Computed values

amorphous In-Zn mixed oxide with a molar In-to-Zn ratio of 2:1, O atom (bonded to 3 In and 1 Zn; 3.81 Å from the defect) at interstitial H (charge -1; as a hydroxyl; nearest metals In at 2.4 Å, In at 2.7 Å, In at 2.7 Å, In at 3.3 Å and In at 3.4 Å) by LAK on r2SCAN geometries (remark: such values missed their lab check; a learned potential made the glass; it may ionize in a larger cell; metals trap two of the electrons, and in HSE06 such forms are almost never as stable as charge +1) → ¹⁷O C_Q -2.04 MHz
bare amorphous Al2O3, surface Al atom (bonded to 5 O, and to N of the adsorbate; 0.9 Å below the adsorbate-free surface's top heavy atom) beside reacted SiMe3(NMe2) (split into C4H12NSi (on Al and O) and CH3 (on Al)), coverage 0.90 per nm² by PBEsol ΔSCF on r2SCAN+rVV10 geometries (remark: its lab check passed, but had no case like this; one small patch, and a learned potential made the glass; its calibration, in a metal, may not carry over; other products may be lower) → BE(Al 2p3/2) relative to E_vac of the surface prior to adsorption (single-line experimental calibration) 79.95 eV
product complex in the Rh(CH2CHCH2)2(SiCl3) + SiCl3CH2CHCH2 silylation channel of the gas-phase Rh(CH2CHCH2)3 + Si2Cl6 reaction, S = 0 by ωB97X-D3(BJ) → separation of the silicon and carbon atoms between which the reaction forms a bond 1.85 Å, Mayer bond order of the Si–C bond formed in the reaction 1.10
Ti_i in amorphous Si4O5N2, q = 0, ensemble mean over amorphous models, lowest-energy site in each by r2SCAN meta-GGA (remark: a learned potential made the glass) → Bader charge on the Ti atom 1.71 e, N↑ − N↓ 1 μB
zinc blende SiGe, interstitial Cu atom, atomically ordered alloy, net magnetization 0 μB/cell (q = +1), 1 μB/cell (q = 0) by r2SCAN meta-GGA → ΔQ (+1/0) 0.42 amu^½ Å, ΔR_max between charge states +1 and 0 0.02 Å
clean NiSi(010) (Pnma setting, b the shortest axis), C atom (bonded to H and 2 C, and to Si of the surface) of intact adsorbed CoCp2, at a coverage of 0.89/nm² by RPBE ΔSCF on r2SCAN+rVV10 geometries (remark: not checked against measurements; the thin slab distorts; the surface is metastable, as it has a lower form; partly dissociated, with a bond stretched by over 18%; a bond of the surface opens) → EB(C 1s) + Φ(adsorbate-free surface) − EB(C 1s of C bonded to 4 H in gas-phase CH4) -2.01 eV
hexagonal La2O3 (P-3m1), F on O's site next to Zr on La's site, charge -1, spin 1/2, on the O site with 6 La at a mean 2.73 Å, about C1 symmetry, nucleus: La with 7 O at 2.30 to 2.92 Å, 3.68 Å from the atom with the most spin by PBEsol on HSE06 geometries (remark: the cell is far too small for this state; the isotropic part lacks core polarization) → isotropic part of the ¹³⁹La hyperfine tensor 7.19 MHz, lanthanum-139 axial hyperfine parameter b (with A∥ = a + 2b) 7.15 MHz
trigonal YOF, As-for-F substitution by r2SCAN meta-GGA → shortest As–O separation, defect charge +6 1.84 Å, off-centre displacement of the As atom at charge +6 2.04 Å, off-centre displacement of the As atom at charge +4 2.19 Å, off-centre displacement of the As atom at charge +2 2.09 Å
amorphous In-Zn oxide (In:Zn = 1:5), O atom (bonded to 4 Zn; 3.02 Å from the defect) at interstitial H (charge +1; as a hydroxyl; nearest metals Zn at 2.3 Å, Zn at 2.4 Å, Zn at 2.6 Å, Zn at 2.7 Å and Zn at 2.8 Å) by r2SCAN meta-GGA (remark: not checked against measurements; a learned potential made the glass; includes a lasting rearrangement of the glass; without the cell's charged background, about 0.2 eV higher per unit of positive charge; with the core hole its sign may differ) → O 1s binding energy shift without final-state effects, relative to the O average in the defect-free film 0.14 eV, initial-state oxygen 1s core-electron binding energy minus that of the same atom without the defect 0.06 eV
(010)-oriented monoclinic HfO2 between two (001)-oriented TiN electrodes, O atom (bonded to 3 Hf at 2.10 to 2.45 Å and 1 La at 2.29 Å; bonded to the added La; 3.2 Å into the monoclinic HfO2(010) from the electrode's outer plane) at La on Ti's site (1.0 Å outside the electrode's outer plane) in a stack by r2SCAN ΔSCF (remark: atoms' shifts narrowly missed their lab check; one small model of the interface; the stack has a lower, rebuilt form; includes a wider rearrangement of the stack; the oxide's binding energies are probably too high) → O 1s CEBE (zero at EF, scale calibrated to one measured line) 530.80 eV
α-cristobalite SiO2(101) slab bearing 4.9 single silanols (≡Si-OH) per square nanometer of surface, band of the bend of OH bonded to Hf (the higher in wavenumber of 2 such; one mode per cell) at the reacting site before the step O-HfCl(OH)2* + H2O → O-Hf(OH)3* + HCl (earlier: HfCl4 binds at O-H and loses Cl as HCl, then H2O replaces the grafted group's Cl with OH, releasing HCl (twice)), computational cell 1.6 nm² in area by DFT (PBEsol) (remark: such values missed their lab check in r2SCAN+rVV10; less sure, as it couples to atoms that were held) → harmonic frequency 731 cm⁻¹
RuTi (Pm-3m), Be migration by the vacancy mechanism, on Ti's site, paired with a vacancy of Ti by RPBE on r2SCAN geometries (remark: not checked against measurements; an upper bound; activation energies built on it missed their lab check) → Em (3D) 2.53 eV, highest transition-state energy among the impurity hops, referenced to the ground-state impurity–vacancy complex 1.25 eV
fluorinated monoclinic-phase ZrO2(-111), surface F density 18.0 nm⁻², etch step HF(g) → F (on 1 Zr) + H (on 1 O), with the surface's Zr-F and Zr-F formed, and O-Zr and Zr-F parted (HF splitting its H-F bond, starting over Zr and O), simulation box with 1.33 nm² in-plane area by rev-vdW-DF2//r2SCAN+rVV10 (remark: not checked against measurements; the surface is metastable, as it has a lower form) → adsorption energy ΔE_ads of the unreacted species (more negative = more strongly bound) -0.62 eV, E_rxn (product minus isolated reactants) 0.18 eV
ferroelectric orthorhombic (Pca2_1) Hf0.5Zr0.5O2(111) sandwiched between short-circuited Ir(111) electrodes, 6 cation planes thick, ordered alloy, fcc Ir strained to fit the film, abrupt single-domain model, polarization counted from cubic fluorite, with 1/2 O removed and 1/2 F added for each outermost cation at its top interface, polarized toward the top interface by r2SCAN+rVV10 (remark: the same calculation in HSE06 missed its lab check) → EC − EF at the interface that the polarisation points away from 2.08 eV, electron Schottky barrier height with polarization pointing toward the interface 2.06 eV, p-type SBH (polarization away from the interface) 2.48 eV, EF − EV at the interface that the polarisation points towards 2.50 eV
pristine InP(110) surface, etch step *In + *PH2 + HBr(g) → *In-Br + PH3(g) (HBr turning PH2 into PH3; once the site has reacted with 2 HBr), periodic surface cell, 1.47 nm² in area by transition-state theory on r2SCAN+rVV10 (remark: not checked against measurements; a lower path may exist; the reference surface relaxed to a lower form) → log10 of the pseudo-first-order rate constant in s⁻¹ per free site, from the gas at 1 Torr and 250 °C 4.6, log10 of the pseudo-first-order rate constant in s⁻¹ per free site, from the gas at 1 Torr and 600 °C 4.1, log10 of the kinetic constant in s⁻¹ for the adsorbed molecule passing over the barrier at 25 °C 10.2, log10 of the kinetic constant in s⁻¹ for the adsorbed molecule passing over the barrier at 250 °C 11.2, log10 of the kinetic constant in s⁻¹ for the adsorbed molecule passing over the barrier at 600 °C 11.8
the reaction WOCl4* → WOCl3* + Cl* on Si-terminated tetragonal WSi2(112) precovered with 4.8 CH3 per nm², 1.24 nm² cell by harmonic transition-state theory on r2SCAN+rVV10//rev-vdW-DF2 (remark: the same calculation in rev-vdW-DF2 missed its lab check on clean surfaces' barriers; includes a transfer of charge that depends on the cell, and is probably overstated; the surface itself rearranges; the layer rearranges into a higher form than its reference, and a lower one may exist; DFT didn't follow the whole path; may be too fast, as any rise to the separated fragments isn't counted) → log10 k_fwd (s⁻¹) at 200 °C -1.7, log10 k_fwd (s⁻¹) at 300 °C 0.7, log10 k_fwd (s⁻¹) at 400 °C 2.3
fluorine substituting for oxygen in amorphous gallium zinc oxide with Ga:Zn = 1:2, on a fourfold-coordinated O site with Zn neighbors at 1.95, 1.97, 2.00 and 2.02 Å in the defect-free host by DD-PBE0 (remark: a learned potential made the glass; not checked against measurements; one site in one model; includes a lasting rearrangement of the glass) → reaction energy Er for occupying the vacant O site from ½F2 (charge state going from 0 to +1, electron chemical potential at the CBM, negative if downhill) -4.69 eV, reaction energy Er for occupying the vacant O site from ½F2 (charge state going from +2 to +1, electron chemical potential at the CBM, negative if downhill) -6.14 eV
aqueous cleavage of the Si-O bond of SiF3-OAl(OH)3⁻ (a cluster model of a silicate of Al) by acid hydrolysis with H3O⁺, associative pathway, 3 additional explicit waters, etchant concentration 1 mol/L by ωB97M-V/C-PCM//B3LYP-D4 (remark: this method missed its lab check; the change with temperature is unreliable; the metal has fewer neighbors than in many solids, so may react far more easily than its film; the metal may hold too few waters; forms with a further bridge, which can be much lower, were left out) → log₁₀(k_TST/s⁻¹) per bond (80 °C, [etchant] = 1 M) 5.1, log₁₀(k_TST/s⁻¹) per bond (160 °C, [etchant] = 1 M) 6.4
initially clean Au(100) after adsorption of 5.9 S atoms per nm², periodic surface cell, 1.34 nm² in area by r2SCAN+rVV10 (remark: a rebuilt layer, which a real surface needn't reach) → mean net atomic charge (Bader) before modification, surface Au that gains 1 added S neighbors -0.01 e, mean net atomic charge (Bader) after modification, surface Au with 1 added S neighbors 0.08 e, ⟨d(Au–Au)⟩ of the intact back bonds before modification for surface Au bonded to 1 of the added S atoms 2.894 Å, average backbond length to Au after the modification for surface Au bound to 1 of the added S (intact backbonds only) 2.927 Å
Ge on Ta's site in amorphous Ta50Si20N30, mean over sites by PBEsol on r2SCAN geometries (remark: not checked against measurements; a learned potential made the glass; only 1 site gave a value; sites were chosen for an easy hop of the host's atom) → ΔEa vs Ta self-diffusion, vacancy hop (barrier difference − binding) -2.01 eV
the reaction Mo((CH3)3CN)2(N(CH3)2)2* → Mo(CH3C(CH2)(CH3)N)((CH3)3CN)(N(CH3)2)2* + H* on Mo(321) precovered with 7.8 O per nm², 1.67 nm² cell by r2SCAN+rVV10//rev-vdW-DF2 (remark: the same calculation in rev-vdW-DF2 missed its lab check on clean surfaces' barriers; the layer rearranges into a higher form than its reference, and a lower one may exist) → apparent activation energy relative to the gas-phase reactant -2.42 eV, change in transition-state energy from the clean surface, with both energies relative to the gas 2.31 eV
gas-phase dissociative electron attachment e⁻ + SbH(iPr)2 → Sb(iPr)2 + H⁻ by ωB97M-V//ωB97X-D3(BJ) (remark: not checked against measurements) → thermodynamic threshold (T = 0 K) 2.06 eV
hydroxylated monoclinic HfO2(-111), with 2.3 terminal OH and 2.3 bridging OH per nm², surface Hf atom (bonded to 6 O, and to O of the adsorbate; 1.6 Å below the adsorbate-free surface's top heavy atom) beside the adsorbed product of the step O-AlMeCl* + H2O → O-AlCl(OH)* + CH4 (earlier: AlMe2Cl monomer binds at O-H and loses Me as CH4), coverage 0.76 per nm² by r2SCAN+rVV10 (remark: the product may have lower forms) → smallest bond length d(Hf–O) 2.06 Å, longest Hf–O bond length 2.28 Å, Hf–O bond length to the adsorbate 2.23 Å
amorphous In-Ga mixed oxide with a molar In-to-Ga ratio of 2:1, O atom (neighbours Ga at 1.86 Å (which has 4 O), In at 2.16 Å (6 O), In at 2.16 Å (6 O)), lower-energy rearrangement of defect-free quenched sample 1, with a broadening of 1 eV, photon energies calibrated to the peak measured for ZnO by r2SCAN with half a core hole (remark: such values missed their lab check; a learned potential made the glass) → energy of the 5th of 5 peaks in the oxygen K-edge X-ray absorption spectrum 546.0 eV